DFT (PBEsol) gives Al2CuCo2 (110) [#139] (8.0 Å thick film) a density of states within about 0.2 eV of the Fermi level of 0.719 states/eV per atom, a spin polarisation near the Fermi level of -41.48 % and a largest spin moment on one atom of 1.227 μB.

hybrid DFT (HSE06) gives the (100) surface of Rh2AsBi [P21/c] (7.6 Å film) a density of states within about 0.2 eV of the Fermi level of 0.413 states/eV per atom.

hybrid DFT (HSE06) predicts that GaPd2Sc (10-10) [#194] (11.1 Å thick film) has a density of states within about 0.2 eV of the Fermi level of 0.524 states/eV per atom.

DFT (PBEsol) predicts that Al2Ni (100) [#12] (19.2 Å thick film) (remark: doubtful) has a density of states within about 0.2 eV of the Fermi level of 0.488 states/eV per atom.